DFT results

L12 CuAu$_{3}$(111)/hexagonal V$_{2}$AlC(0001); r2SCAN+rVV10; work of separation W$_{sep}$ 4.46 J/m2; shortest interfacial contact distance 2.70 Å; contact potential difference 0.159 eV
Fm-3m Au(111) on P63mc CdSe(0001)A; r2SCAN+rVV10 (remark: this method failed a lab check: work of separation); work of separation W$_{sep}$ 0.828 J/m2
monoclinic MgWO$_{4}$(010)/cubic Ca$_{3}$SnO(100); r2SCAN+rVV10; work of separation W$_{sep}$ 1.08 J/m2; shortest interfacial contact distance 2.01 Å; interface dipole barrier 1.44 eV
R-3m RbSmS2(10-14) on I-42d SiO2(100); r2SCAN+rVV10; work of separation W$_{sep}$ 0.598 J/m2; shortest interfacial contact distance 2.12 Å; interface dipole barrier -2.11 eV
orthorhombic RuGa$_{2}$(001)/cubic GeTe(111); r2SCAN+rVV10; work of separation W$_{sep}$ 1.40 J/m2; shortest interfacial contact distance 2.33 Å; interface dipole barrier 0.114 eV
cubic Mg$_{2}$Sn(110)/tetragonal CuGaS$_{2}$(110), fit 3; r2SCAN+rVV10; work of separation W$_{sep}$ 0.843 J/m2; shortest interfacial contact distance 2.38 Å; interface dipole barrier -0.989 eV
orthorhombic IrSi(011)/rhombohedral InSe(0001); r2SCAN+rVV10 (remark: this method failed a lab check: work of separation); work of separation W$_{sep}$ 0.472 J/m2
trigonal PtSe$_{2}$(0001)/fcc Au(110), fit 3; r2SCAN+rVV10; work of separation W$_{sep}$ 1.03 J/m2; shortest interfacial contact distance 2.50 Å; contact potential difference -0.135 eV
monoclinic As$_{2}$Te$_{3}$(001)/hexagonal Si$_{3}$N$_{4}$(10$\bar{1}$0); r2SCAN+rVV10; work of separation W$_{sep}$ 1.29 J/m2; shortest interfacial contact distance 1.90 Å; interface dipole barrier -0.749 eV
CsCl-type NdZn(100)/tetragonal Mn$_{3}$Ga(001); r2SCAN+rVV10; work of separation W$_{sep}$ 3.34 J/m2; shortest interfacial contact distance 2.52 Å; contact potential difference -0.0625 eV
zinc-blende AlSb(110)/tetragonal Ca$_{4}$Sb$_{2}$O(001); r2SCAN+rVV10; work of separation W$_{sep}$ 0.413 J/m2; shortest interfacial contact distance 2.87 Å; interface dipole barrier 1.05 eV
fcc Al(111)/rhombohedral YOF(0001); r2SCAN+rVV10 (remark: this method failed a lab check: work of separation); work of separation W$_{sep}$ 0.352 J/m2
Pm-3m TiTc(110) on Pbca PdSe2(001); r2SCAN+rVV10 (remark: this method failed a lab check: work of separation); work of separation W$_{sep}$ 2.89 J/m2
rhombohedral Ba$_{3}$As$_{2}$O$_{8}$(01$\bar{1}$2)/cubic GaAs(110); r2SCAN+rVV10; work of separation W$_{sep}$ 0.835 J/m2; shortest interfacial contact distance 2.04 Å; interface dipole barrier -2.15 eV
Co(0001)/NaCl(110) (rock salt type) interface; r2SCAN+rVV10 (remark: this method failed a lab check: a work of adhesion's change between two substrates); work of separation W$_{sep}$ 0.620 J/m2; min(W$_{sep}$, 2γ_metal) 0.625 J/m2; Young's contact angle 139 degrees
Fm-3m ThN(100) on P-43n Ag3PO4(100); r2SCAN+rVV10 (remark: this method failed a lab check: work of separation); work of separation W$_{sep}$ 3.56 J/m2
tetragonal YPO$_{4}$(100)/hexagonal SrIn$_{2}$P$_{2}$(0001); r2SCAN+rVV10; work of separation W$_{sep}$ 0.856 J/m2; shortest interfacial contact distance 2.23 Å; interface dipole barrier -0.302 eV
I-42d AgInSe2(101) on Fd-3m Si(110); r2SCAN+rVV10; work of separation W$_{sep}$ 1.69 J/m2; shortest interfacial contact distance 2.29 Å; interface dipole barrier 0.150 eV
fcc Cu(111)/foordite SnNb$_{2}$O$_{6}$(001); r2SCAN+rVV10 (remark: this method failed a lab check: work of separation); work of separation W$_{sep}$ 0.913 J/m2
Cmc21 SrBi2Ta2O9(100) on I4/mmm Sr3Ti2O7(001); r2SCAN+rVV10; work of separation W$_{sep}$ 1.51 J/m2; shortest interfacial contact distance 2.17 Å; interface dipole barrier 3.21 eV
monoclinic HfTe$_{3}$(001)/orthorhombic PtSi(101); r2SCAN+rVV10; work of separation W$_{sep}$ 0.950 J/m2; shortest interfacial contact distance 2.66 Å; contact potential difference -0.130 eV
tetragonal Ti$_{5}$Te$_{4}$(110)/AlB2-type YSi$_{2}$(10$\bar{1}$0); r2SCAN+rVV10; work of separation W$_{sep}$ 0.909 J/m2; shortest interfacial contact distance 2.51 Å; contact potential difference -0.846 eV
P6/mmm YCo5(11-21) on P42/mnm IrO2(110); r2SCAN+rVV10; work of separation W$_{sep}$ 3.90 J/m2; shortest interfacial contact distance 1.84 Å; contact potential difference -2.00 eV
Mo(110)/SnO$_{2}$(110) (rutile type) interface; r2SCAN+rVV10 (remark: this method failed a lab check: a work of adhesion's change between two substrates); work of separation W$_{sep}$ 2.64 J/m2; min(W$_{sep}$, 2γ_metal) 2.64 J/m2; Young's contact angle 102 degrees
PbFCl-type LaSF(001)/cubic CaS(100); r2SCAN+rVV10; work of separation W$_{sep}$ 1.15 J/m2; shortest interfacial contact distance 2.70 Å; interface dipole barrier 1.61 eV
Im-3m Li(110) on Pnma PdGe(011), fit 3; r2SCAN+rVV10; work of separation W$_{sep}$ 2.09 J/m2; shortest interfacial contact distance 2.49 Å; contact potential difference -1.54 eV
P42/mnm TiO2(100) on Pnma GeSe(100); r2SCAN+rVV10; work of separation W$_{sep}$ 0.305 J/m2; shortest interfacial contact distance 2.80 Å; interface dipole barrier 0.785 eV
tetragonal ZnSnP$_{2}$(110)/cubic RbCaF$_{3}$(110); r2SCAN+rVV10; work of separation W$_{sep}$ 0.795 J/m2; shortest interfacial contact distance 2.04 Å; interface dipole barrier 1.22 eV
hexagonal MoS$_{2}$(0001)/monoclinic SrAl$_{4}$O$_{7}$(110); r2SCAN+rVV10; work of separation W$_{sep}$ 0.432 J/m2; shortest interfacial contact distance 2.57 Å; interface dipole barrier -0.210 eV
trigonal La$_{2}$O$_{3}$(0001)/cubic SrTe(100); r2SCAN+rVV10; work of separation W$_{sep}$ 0.774 J/m2; shortest interfacial contact distance 2.41 Å; interface dipole barrier -0.253 eV
cubic CaSe(100)/cubic BaSnO$_{3}$(100); r2SCAN+rVV10; work of separation W$_{sep}$ 1.83 J/m2; shortest interfacial contact distance 2.59 Å; interface dipole barrier 0.525 eV
P63/mmc LaSeF(10-12) on Fd-3m Ge(110), fit 2; r2SCAN+rVV10; work of separation W$_{sep}$ 1.03 J/m2; shortest interfacial contact distance 2.16 Å; interface dipole barrier -1.25 eV